Computed values

HSE06-D3(BJ)//r2SCAN+rVV10 gives the etch step Cl2(g) → Cl (on a further Ge) + Cl (on the site's own Ge), with the surface's Ge-Ge and Ge-Ge parted, and Ge-H formed (the first reaction of Cl2 near the Ge-Ge chain bond of (*Ge)(*GeH)2GeH) on Ge(110) with a single hydrogen atom chemisorbed on each first-layer germanium atom (periodic slab with a lateral area of 1.36 nm²) (remark: its k-points omit Γ, so the gap may be too wide) a calculated gap of the thin slab with its surface states (before the step) of 2.47 eV, a highest occupied level of the slab (before the step, relative to vacuum) of -5.14 eV, a lowest unoccupied level of the slab (before the step, relative to vacuum) of -2.67 eV, a calculated gap of the thin slab with its surface states (at the transition state) of 1.38 eV and a calculated gap of the thin slab with its surface states (with the products adsorbed) of 1.65 eV. HSE06-D3(BJ)//r2SCAN+rVV10 gives the reaction O-Ta(NMe2)4* + H2 → O-TaH(NMe2)3* + HNMe2 (co-reactant's ligand exchange; following O-H* + Ta(NMe2)5 → O-Ta(NMe2)4* + HNMe2; the grafted Ta is bonded to one O of the surface) on low-cristobalite SiO2(101) carrying 4.9 single (Q³) SiOH groups per 100 Å² (periodic cell with a 1.63 nm² cross section) a calculated gap of the thin slab with its surface states (before the step) of 4.72 eV, a highest occupied level of the slab (before the step, relative to vacuum) of -5.68 eV, a lowest unoccupied level of the slab (before the step, relative to vacuum) of -0.96 eV, a calculated gap of the thin slab with its surface states (at the transition state) of 3.94 eV, a calculated gap of the thin slab with its surface states (after the step, with any gaseous product gone) of 4.59 eV and a highest occupied level of the slab (after the step, with any gaseous product gone, relative to vacuum) of -5.83 eV. HSE06-D3(BJ)//r2SCAN+rVV10 gives the reaction N-H* + B(OiPr)3 → N-B(OiPr)2* + iPrOH (first ligand exchange) on β-Si3N4(0001) slab with 6.0 NH2 and 6.0 NH surface sites per nm² (periodic cell with a 1.50 nm² cross section) a calculated gap of the thin slab with its surface states (before the step) of 4.14 eV, a highest occupied level of the slab (before the step, relative to vacuum) of -4.87 eV, a lowest unoccupied level of the slab (before the step, relative to vacuum) of -0.73 eV, a calculated gap of the thin slab with its surface states (at the transition state) of 4.23 eV, a calculated gap of the thin slab with its surface states (after the step, with any gaseous product gone) of 4.12 eV and a highest occupied level of the slab (after the step, with any gaseous product gone, relative to vacuum) of -4.88 eV. HSE06-D3(BJ)//r2SCAN+rVV10 gives the reaction ZnEt2 → ZnEt* + Et* (dissociative adsorption) on clean a-InGaZnO4 slab (periodic cell with a 1.16 nm² cross section) (remark: one patch of a glass that a learned potential made) a calculated gap of the thin slab with its surface states (before the step) of 2.99 eV, a highest occupied level of the slab (before the step, relative to vacuum) of -8.03 eV, a lowest unoccupied level of the slab (before the step, relative to vacuum) of -5.04 eV and a calculated gap of the thin slab with its surface states (with the products adsorbed) of 2.16 eV. HSE06-D3(BJ)//r2SCAN+rVV10 predicts that the etch step *Al + *NH2 + HCl(g) + H2O(g) → *Al-Cl + H2O(g) + NH3(g) (HCl turning NH2 into NH3, with H2O as the proton's relay) on AlN(10-10) passivated with a single NH2 on every outermost Al and a single H on every outermost N (periodic slab with a lateral area of 0.93 nm²) has a calculated gap of the thin slab with its surface states (before the step) of 4.91 eV, a highest occupied level of the slab (before the step, relative to vacuum) of -5.93 eV, a lowest unoccupied level of the slab (before the step, relative to vacuum) of -1.01 eV, a calculated gap of the thin slab with its surface states (after the step, with any gaseous product gone) of 4.84 eV, a highest occupied level of the slab (after the step, with any gaseous product gone, relative to vacuum) of -6.33 eV and a lowest unoccupied level of the slab (after the step, with any gaseous product gone, relative to vacuum) of -1.48 eV. HSE06-D3(BJ)//r2SCAN+rVV10 gives the etch step (*GeH)(*Si)2Si(OH) + H2O(g) + H2O(g) → (*Si)2Si(OH)2 + *GeH2 + H2O(g) (H2O breaking the Si-Ge dimer bond, with a second H2O as the proton's relay) on H-terminated Si0.5Ge0.5(100)-(2×1) with one H per dimer atom (scission of the 2.47 Å bond at the Si center initially coordinated by one O (1.66 Å), two Si (2.35, 2.36 Å) and one Ge (2.47 Å), 1.22 nm² cell) (remark: its k-points omit Γ, so the gap may be too wide; one random arrangement of the alloy; the saddle may be that of another motion) a calculated gap of the thin slab with its surface states (at the transition state) of 2.01 eV. r2SCAN+rVV10 predicts that the etch step (*C)3Si• + SF4(g) → (*C)3SiF + SF3(g) (the dangling bond taking F from SF4) on H/4H-SiC(0001) at a coverage of one H on every surface Si site (periodic slab with a lateral area of 0.98 nm²) (remark: on the hexagonally stacked one of this polytype's two terraces) has a calculated gap of the thin slab with its surface states (before the step) of 1.74 eV and a calculated gap of the thin slab with its surface states (at the transition state) of 0.50 eV. r2SCAN+rVV10 gives the etch step (*Si)2(*SiH)SiH + H2O2(g) → (*Si)(*SiH)SiH(OH) + *Si(OH) (H2O2 breaking the Si-Si back bond; doped with As; As in place of a subsurface Si, two bonds from the site) on silicon (100) surface in the 2×1 reconstruction with one hydrogen atom at each end of every dimer (periodic slab with a lateral area of 1.18 nm²) (remark: a state is metallic, and so sensitive to the k-mesh; its k-points omit Γ, so the gap may be too wide) a calculated gap of the thin slab with its surface states (before the step) of 0.00 eV.